At the DFT (r2SCAN) level, an O atom (bonded to 1 Ga and 2 Zn; 3.56 Å from the defect) at an O vacancy (charge +2; the missing O was bonded to 2 In and 1 Zn; nearest metals In at 2.0 Å, In at 2.1 Å, Zn at 2.8 Å, Zn at 3.5 Å and Ga at 3.6 Å) in amorphous InGaZnO4 (remark: such values missed their lab check; a learned potential made the glass; includes a lasting rearrangement of the glass) shows a nuclear quadrupole coupling constant C_Q of ¹⁷O of -3.65 MHz and an electric field gradient asymmetry parameter of 0.11.